crystal; space group; system; functional; result; experimental value
TaNbSb₂O₁₀; Pm, monoclinic; (100) in-plane biaxial strain of -0.75%; PBEsol; "lattice constant a 3.883 Å; lattice constant b 3.798 Å; lattice constant c 12.93 Å; density 5.902 g/cm³; mean distance to the nearest neighbour 1.911 Å; shortest distance from O to its first shell of neighbours 1.845 Å"; -
PtPdSe₄; P2₁/c, monoclinic; -; rev-vdW-DF2; "lattice constant a 5.923 Å; lattice constant c 5.789 Å; density 7.683 g/cm³; mean distance to the nearest neighbour 2.448 Å; β of the conventional cell 90.09 °; shortest distance from Se to its first shell of neighbours 2.439 Å"; -
TiMoN2; P-6m2; -; PBE; "lattice constant a 2.882 Å; lattice constant c 11.05 Å; density 7.178 g/cm³; mean distance to the nearest neighbour 2.153 Å; shortest distance from N to its first shell of neighbours 2.128 Å; longest distance from N to its first shell of neighbours 2.196 Å"; -
delta-WN; P6̄m2, hexagonal; -; LDA; "lattice constant a 2.827 Å; lattice constant c 2.858 Å; density 16.61 g/cm³; mean distance to the nearest neighbour 2.169 Å; shortest distance from W to another atom 2.169 Å"; a = 2.893, c = 2.826 Å (simple hexagonal, 298 K), density 15940 kg/m³, or 15.94 g/cm³ (hexagonal)